First-principles data

At the PBEsol+D3(BJ) level, the (11-20) facet of ordered In0.5Ga0.5As0.5Sb0.5 (R3m) (slab thickness = 6.6 Å) shows an E_vac − E_CBM of 4.50 eV. At the HSE06@PBE level, the (100) facet of In2AlP2As (Imm2) (slab thickness = 8.3 Å) shows an E_vac − E_CBM of 3.64 eV. At the rev-vdW-DF2 level, the (100) facet of Ga2AlAs3 (Imm2) (slab thickness = 10.1 Å) shows an E_vac − E_CBM of 4.46 eV. According to vdW-DF-cx, the (110) facet of ordered Ge0.5Si0.5O2 (C2221) (slab thickness = 10.2 Å) has an E_vac − E_CBM of 4.45 eV. At the revPBE+D3(BJ) level, the (0001) facet of low quartz (silicon dioxide) (slab thickness = 9.1 Å) shows an E_vac − E_CBM of 4.41 eV. As measured, SiO2 (amorphous) has an electron affinity of 0.9 eV (298 K). According to GGA-PBEsol, the (10-10) facet of wurtzite aluminum nitride (slab thickness = 8.1 Å) has an E_vac − E_CBM of 3.17 eV. Measurements on AlN (P63mc) find an electron affinity of 1.9 eV. According to HSE06@PBE, the (100) facet of hafnium germanate (HfGeO4) (Cmmm) (slab thickness = 6.5 Å) has an E_vac − E_CBM of 5.89 eV. At the PBE+D3 level, a (0001) film of CdSnO3 (about 15 Å thick (on the ordered crystal's own axes), with Mg for the outermost Cd) shows an E_vac − E_CBM of 4.25 eV. At the HSE06@PBE level, the (11-20) surface of GeSi3 (R3m) (5.8 Å film, hydrogen-capped) shows an E_vac − E_CBM of 3.02 eV. At the PBE+D3(BJ) level, a sheet of Sb2SeTe2 (R3m) (2 layers) (remark: doubtful) shows an E_vac − E_CBM of 4.88 eV. At the r2SCAN+D3(BJ) level, an atomically thin sheet of ordered GaSe0.5S0.5 (R3m) (1 layer thick) (remark: doubtful) shows an E_vac − E_CBM of 3.75 eV. At the DFT-LDA level, an atomically thin sheet of ordered Al0.75Ga0.25Te shows an E_vac − E_CBM of 3.74 eV. According to GGA-PBE, the (110) facet of rubidium fluosilicate (Rb2SiF6) (Fm-3m) (slab thickness = 12.2 Å) has an E_vac − E_CBM of 1.52 eV. According to GGA-PBEsol, the (11-20) facet of ordered HgSe0.5Te0.5 (R3m) (slab thickness = 9.1 Å) has an E_vac − E_CBM of 4.50 eV. According to optB88-vdW, the (100) facet of ordered In0.8Ga0.2Sb (I-4m2) (slab thickness = 9.3 Å) has an E_vac − E_CBM of 4.21 eV. According to HSEsol, the (110) facet of zinc tin antimonide (ZnSnSb2) (I-42d) (slab thickness = 8.9 Å) has an E_vac − E_CBM of 4.40 eV. According to PBE0@PBE, the (100) surface of orthorhombic MgSiN2 (Pna21) (10.6 Å film) has an E_vac − E_CBM of 1.94 eV. At the DFT-LDA level, a sheet of Zr3HfSe8 (Pmm2) (1 layer) (remark: doubtful) shows an E_vac − E_CBM of 5.17 eV. According to HSE06@PBE, a (0001) surface slab of SrCd2P2 (≈15-Å-thick layer with the outermost Cd substituted by Mg, indices in the ordered crystal's lattice basis) has an E_vac − E_CBM of 2.43 eV. According to r2SCAN meta-GGA, the (11-20) facet of SrZn2N2 (P-3m1) (slab thickness = 7.1 Å) has an E_vac − E_CBM of 2.81 eV. According to HSE06+D3(BJ), the (0001) surface of hexagonal Gd2O3 (P-3m1) (11.7 Å film) has an E_vac − E_CBM of 1.74 eV. Experimentally, Gd2O3 (Ia-3) has an electron affinity of 2.5 eV. According to rev-vdW-DF2, a sheet of BN (P-6m2) (3 layers) has an E_vac − E_CBM of 1.56 eV. As measured, BN (cubic, F-43m) has an electron affinity of -0.3 eV. At the HSE06@PBE level, the (0001) facet of alpha-gallia (R-3c) (slab thickness = 13.5 Å) shows an E_vac − E_CBM of 3.70 eV. Measurements on Ga2O3 (C2/m) find an electron affinity of 4 eV (approximate). At the HSE03 level, the (11-20) facet of ordered Mg0.5Zn0.5O (R3m) (slab thickness = 6.5 Å) shows an E_vac − E_CBM of 3.15 eV. According to GGA-PBEsol, the (010) facet of GST-225 (Ge2Sb2Te5) (Cm) (slab thickness = 12.0 Å) has an E_vac − E_CBM of 4.21 eV. According to GGA-PBE, the (010) facet of CoAuC2Se2 (Pc) (slab thickness = 5.6 Å) has an E_vac − E_CBM of 4.41 eV. At the GGA-PBEsol level, a sheet of Sb4AsTe4Br (remark: doubtful) shows an E_vac − E_CBM of 4.62 eV. At the PBE+D3(BJ) level, a sheet of MoSTe (Cm) (1 layer) shows an E_vac − E_CBM of 3.88 eV. At the HSE06@PBE level, the (11-20) facet of PbCdSSe (R3m) (slab thickness = 8.0 Å) shows an E_vac − E_CBM of 3.17 eV. According to HSE03, the (100) facet of ordered Sn0.5Si0.5O2 (P-421m) (slab thickness = 8.9 Å) has an E_vac − E_CBM of 5.34 eV. At the r2SCAN+D3(BJ) level, an atomically thin sheet of rhombohedral antimony(III) selenide (R-3m) (3-layer stack) shows an E_vac − E_CBM of 4.88 eV. Experimentally, Sb2Se3 (Pnma) has an electron affinity of 4.15 eV. At the GGA-PBE level, a neutral Pt monovacancy in a sheet of platinum(IV) sulfide (PtS2) (calculated in a cell of 36 atoms) shows an E_vac − E_CBM of 5.76 eV.